With RPBE on rescaled r2SCAN geometries, we obtain for a free-standing 0.64 nm diameter [100] nanowire of PdSi [Pnma] (12 atoms per repeat, as Pd6Si6) (remark: not checked against measurements) an energy per atom relative to the bulk crystal at 0 K of 0.628 eV atom⁻¹ and an effective surface energy γ$_{eff}$ at 0 K (excess energy per nominal area) of 1.06 J m⁻².

With RPBE on rescaled r2SCAN geometries, we obtain for a substrate-free layer, 0.67 nm thick, parallel to the (0001) plane of Re [P6$_3$/mmc] (3-layer slab) (remark: not checked against measurements) an energy per atom relative to the bulk crystal at 0 K of 0.744 eV atom⁻¹ and an effective surface energy γ$_{eff}$ at 0 K (excess energy per nominal area) of 2.67 J m⁻².

With RPBE on rescaled r2SCAN geometries, we obtain for a substrate-free layer, 1.42 nm thick, parallel to the (100) plane of AlMo$_3$ [Pm-3n] (11 atomic layers thick, with two Al/Mo-terminated surfaces) (remark: not checked against measurements) an excess energy with respect to bulk at 0 K with metallic aluminum as the reference for surplus atoms of 0.321 eV atom⁻¹ and a surface energy per nominal area at 0 K (excess atoms referenced to Al metal) of 2.37 J m⁻².

Calculations on a substrate-free layer, 0.21 nm thick, parallel to the (110) plane of OsSi [Pm-3m] (1-atom-thick layer) with RPBE on rescaled r2SCAN geometries (remark: not checked against measurements) yield an energy per atom relative to the bulk crystal at 0 K of 1.510 eV atom⁻¹ and an effective surface energy γ$_{eff}$ at 0 K (excess energy per nominal area) of 1.94 J m⁻².

Calculations on a free-standing 4.88 nm thick (100) film of PtAl [P213] (40 atomic layers, both faces Al/Pt-terminated and cut 0.92 Å above the next Al/Pt layer) with DFT (r2SCAN) (remark: not checked against measurements) yield an energy per atom relative to the bulk crystal at 0 K of 0.057 eV atom⁻¹ and an effective surface energy γ$_{eff}$ at 0 K (excess energy per nominal area) of 1.53 J m⁻².

Calculations on a free-standing [110] NW (diameter 1.21 nm) of Al$_3$Ru$_2$ [I4/mmm] (modeled as a periodic Al$_{22}$Ru$_{15}$ cell of 37 atoms) with DFT (r2SCAN) (remark: not checked against measurements; magnetic here, unlike the bulk, perhaps spuriously) yield an excess energy with respect to bulk at 0 K with metallic ruthenium as the reference for surplus atoms of 0.666 eV atom⁻¹ and a surface energy per nominal area at 0 K (excess atoms referenced to Ru metal) of 2.39 J m⁻².

With DFT (r2SCAN), we obtain for a free-standing [100] NW (diameter 2.33 nm) of AlNi [Pm-3m] (modeled as a periodic Al$_{52}$Ni$_{52}$ cell of 104 atoms) (remark: not checked against measurements) an energy per atom relative to the bulk crystal at 0 K of 0.283 eV atom⁻¹ and an effective surface energy γ$_{eff}$ at 0 K (excess energy per nominal area) of 2.25 J m⁻².

With DFT (r2SCAN), we obtain for a free-standing [100] NW (diameter 0.94 nm) of AlCu$_3$ [Pmmn] (24-atom periodic unit of composition Al$_6$Cu$_{18}$, a shorter than b) (remark: not checked against measurements) an energy per atom relative to the bulk crystal at 0 K of 0.555 eV atom⁻¹ and an effective surface energy γ$_{eff}$ at 0 K (excess energy per nominal area) of 1.73 J m⁻².

Calculations on a free-standing 1.08 nm thick (100) film of PtAl2 [Fm-3m] (7 atomic layers, both faces Al-terminated) with PBEsol on rescaled r2SCAN geometries (remark: not checked against measurements) yield an excess energy with respect to bulk at 0 K with metallic aluminum as the reference for surplus atoms of 0.287 eV atom⁻¹ and a surface energy per nominal area at 0 K (excess atoms referenced to Al metal) of 1.45 J m⁻².

With RPBE on rescaled r2SCAN geometries, we obtain for a free-standing [2-1-10] NW (diameter 1.18 nm) of Al$_3$Pt$_2$ [P-3m1] (modeled as a periodic Al$_{17}$Pt$_{12}$ cell of 29 atoms) (remark: not checked against measurements; partly reconstructed from the ideal cut) an excess energy with respect to bulk at 0 K with metallic platinum as the reference for surplus atoms of 0.501 eV atom⁻¹ and a surface energy per nominal area at 0 K (excess atoms referenced to Pt metal) of 1.45 J m⁻².

With RPBE on rescaled r2SCAN geometries, we obtain for a free-standing 1.5 nm thick (100) film of Nb3Al [Pm-3n] (11 atomic layers, both faces Al/Nb-terminated) (remark: not checked against measurements) an excess energy with respect to bulk at 0 K with metallic aluminum as the reference for surplus atoms of 0.256 eV atom⁻¹ and a surface energy per nominal area at 0 K (excess atoms referenced to Al metal) of 1.72 J m⁻².

With RPBE on rescaled PBEsol geometries, we obtain for a substrate-free layer, 3 nm thick, parallel to the (111) plane of Ni [Fm-3m] (15-layer slab) (remark: not checked against measurements) an energy per atom relative to the bulk crystal at 0 K of 0.076 eV atom⁻¹ and an effective surface energy γ$_{eff}$ at 0 K (excess energy per nominal area) of 1.68 J m⁻².

Calculations on a free-standing 0.8 nm diameter [100] nanowire of W2N [I41/amd] (18 atoms per repeat, as W12N6) with DFT (r2SCAN) (remark: not checked against measurements; partly reconstructed from the ideal cut) yield an energy per atom relative to the bulk crystal at 0 K of 0.889 eV atom⁻¹ and an effective surface energy γ$_{eff}$ at 0 K (excess energy per nominal area) of 2.36 J m⁻².

Calculations on a substrate-free layer, 1.76 nm thick, parallel to the (101) plane of Ta$_2$Si [I4/mcm] (27 atomic planes, both surfaces ending in Ta 0.34 Å above the adjacent Si plane as cut) with RPBE on rescaled r2SCAN geometries (remark: not checked against measurements) yield an energy per atom relative to the bulk crystal at 0 K of 0.279 eV atom⁻¹ and an effective surface energy γ$_{eff}$ at 0 K (excess energy per nominal area) of 2.41 J m⁻².

Calculations on a substrate-free layer, 1.23 nm thick, parallel to the (100) plane of Ni$_2$Si [Pnma] (30-layer slab, Ni-terminated on both sides, outermost Ni–Ni interlayer spacing 0.63 Å before relaxation) with DFT (r2SCAN) (remark: not checked against measurements) yield an energy per atom relative to the bulk crystal at 0 K of 0.212 eV atom⁻¹ and an effective surface energy γ$_{eff}$ at 0 K (excess energy per nominal area) of 1.97 J m⁻².

With DFT (r2SCAN), we obtain for a free-standing 1.04 nm diameter [100] nanowire of TiSi2 [Cmcm] (21 atoms per repeat, as Ti7Si14) (remark: not checked against measurements) an energy per atom relative to the bulk crystal at 0 K of 0.643 eV atom⁻¹ and an effective surface energy γ$_{eff}$ at 0 K (excess energy per nominal area) of 1.88 J m⁻².